With DD-r²SCAN, we obtain for Ir on Sn's site in rutile SnO2 (P42/mnm) (in its lowest form at each charge) (remark: the supercell may bias an open shell's anisotropy; not checked against measurements) a lowest principal value of the elastic dipole tensor for q = +1, E<sub>F</sub> = E<sub>VBM</sub> (positive = expansive) of -9.1 eV, a P<sub>2</sub> (principal elastic dipole components ordered P<sub>1</sub> ≤ P<sub>2</sub> ≤ P<sub>3</sub>, positive = expansive), q = +1, E<sub>F</sub> = E<sub>VBM</sub> of -6.1 eV and a largest eigenvalue of the defect force-dipole tensor at charge +1, with the Fermi level at the valence band edge (positive when the defect expands the lattice) of -4.8 eV. With harmonic transition-state theory on RPBE//rev-vdW-DF2, we obtain for the reaction Si2Cl6* → 2 SiCl3* on Ni/Si-terminated NiSi(111) precovered with 5.2 Cl per nm² (periodic surface cell of 1.16 square nanometres) (remark: the search may have missed a lower arrangement of the layer; only an estimate, as no saddle converged; may be too fast, as any rise to the separated fragments isn't counted) a log10(reaction probability per collision from the gas) at 300 °C, site blocking by the layer ignored of -42.9. Calculations on a nearest-neighbor Mn<sub>Ga</sub>–Ca<sub>Ga</sub> pair in alpha-GaN (spin state with total moment 3 μB for defect charge 0 and 4 μB for defect charge -1) with r2SCAN (remark: such barriers missed their lab check, and real ones can be far lower) yield a classical activation energy for electron capture at charge 0, from the CC diagram of 0.09 eV, a ΔE<sub>b</sub> for e⁻ capture (Marcus), initial charge state 0 of 0.11 eV and a Marcus hole-capture barrier, q = -1 of 0.20 eV. Calculations on a nearest-neighbor Si<sub>Al</sub>–Mg<sub>Al</sub> pair in theta-Al<sub>2</sub>O<sub>3</sub> (minimum-energy configuration at every charge state) with r2SCAN (remark: not checked against measurements) yield a lowest eigenvalue of the elastic dipole tensor in charge state 0 (positive for lattice expansion) of 0.4 eV, a middle principal value of the elastic dipole tensor P<sub>ij</sub> at q = 0 (positive = expands the crystal) of 4.6 eV and a largest eigenvalue of the defect force-dipole tensor at charge 0 (positive when the defect expands the lattice) of 5.5 eV. Calculations on an SnS-type monolayer of PbSnTe2 (Sn and Te above, Pb and Te below) (relaxed from a polar start) with PBEsol (remark: not checked against measurements; it has no polar well) yield an a<sub>armchair</sub> of 4.517 angstrom, a length of the zigzag lattice vector of 4.517 angstrom, a distance between the top and bottom atomic planes of 3.22 angstrom, an in-plane polar displacement of the cations along the armchair (AC) direction of -0.002 angstrom and a voltage of the top-side vacuum with respect to the bottom-side vacuum of -0.267 V. With PBEsol (partly with r²SCAN force constants) + T-matrix and Boltzmann transport, we obtain for Co on Si's site in 3C-SiC (F-43m) (neutral, 1 unpaired electron, 1e20 defects/cm³) (remark: the same calculation in r2SCAN missed its lab check; leaves out scattering by the defect's spin or reorientation; rough, as its spin state depends on the k-points; rough, as an atom is too loosely held to be harmonic) a mean defect-induced phonon scattering rate at 2 THz of 120 ns⁻¹, a mean defect-induced phonon scattering rate at 3 THz of 120 ns⁻¹, a mean defect-induced phonon scattering rate at 4 THz of 120 ns⁻¹, a mean defect-induced phonon scattering rate at 6 THz of 260 ns⁻¹, a mean defect-induced phonon scattering rate at 8 THz of 150 ns⁻¹ and a mean defect-induced phonon scattering rate at 12 THz of 98 ns⁻¹. Calculations on an O atom (bonded to 1 In, 2 Ga and 1 Zn; 3.33 Å from the defect) at an O vacancy with one H 3.5 Å away (charge -1; as H on metal; the missing O was bonded to 3 In and 1 Ga; the metals nearest to the vacant site are In at 1.6 Å, In at 1.8 Å, In at 2.2 Å, Zn at 3.5 Å and Ga at 3.6 Å) in InGaZnO<sub>4</sub> in the amorphous phase with LAK on r²SCAN geometries (remark: such values missed their lab check; a learned potential made the glass; metals trap two of the electrons, and in HSE06 such forms are almost never as stable as charge +1) yield a NQCC C_Q for ¹⁷O of 3.32 MHz. With r²SCAN on r²SCAN+rVV10 geometries, we obtain for the adsorbed product of the step NH3 → NH2* + H* (NH3 dissociates at a bond to H) on adsorbate-free Ta(110) (0.81 nm⁻² coverage) (remark: the product may have lower forms) a work function with the adsorbate present of 4.49 eV. With binary-encounter-Bethe (BEB) theory on G0W0 levels//ωB97X-D3(BJ), we obtain for gaseous MoO(NH2) (name: amidooxomolybdenum) (remark: not checked against measurements) a Maxwellian electron-impact ionization rate coefficient at T<sub>e</sub> = 2 eV of 5.7e-16 m³/s, a Maxwellian electron-impact ionization rate coefficient at T<sub>e</sub> = 3 eV of 3.5e-15 m³/s, a Maxwellian electron-impact ionization rate coefficient at T<sub>e</sub> = 5 eV of 1.8e-14 m³/s and a Maxwellian electron-impact ionization rate coefficient at T<sub>e</sub> = 10 eV of 7.9e-14 m³/s. Calculations on Na on Ca's site next to interstitial H in CaF2 (Fm-3m) (in its lowest form at each charge) with r2SCAN (remark: not checked against measurements) yield a lowest eigenvalue of the elastic dipole tensor in charge state 0 (positive for lattice expansion) of -0.2 eV, a middle principal value of the elastic dipole tensor P<sub>ij</sub> at q = 0 (positive = expands the crystal) of 1.5 eV and a largest eigenvalue of the defect force-dipole tensor at charge 0 (positive when the defect expands the lattice) of 5.1 eV. With rev-vdW-DF2, we obtain for diffusion of subsurface N toward the Sc-terminated ScSi(010) surface (axes c < a < b, the most weakly bound atom of an adsorbed layer of 5.2 N atoms/nm² (3 per cell), with the others left on the surface, from its most stable site up to 2.15 Å deep to that on the surface) (remark: not checked against measurements; a lower route may have been missed; not the effective barrier, as the route passes a lower minimum that would trap the atom) an energy of the saddle point relative to the starting site, without zero-point energy of 0.07 eV. With binary-encounter-Bethe (BEB) theory on G0W0 levels//ωB97X-D3(BJ), we obtain for gaseous GaMe3(PMe3) (name: trimethyl(trimethylphosphine)gallium) (remark: this method missed its lab check) a maximum total electron ionization cross section σ<sub>max</sub> of 27.0 Å².